| formula | space group | functional | result |
|---|---|---|---|
| melilite-type Dy2Be2GeO7 | - | r²SCAN | E_f -3.1 eV/atom |
| YWB4 | Pbam | r²SCAN | yttrium phonon band centre 192 1/cm; tungsten phonon band centre 185 1/cm; boron phonon band centre 613 1/cm |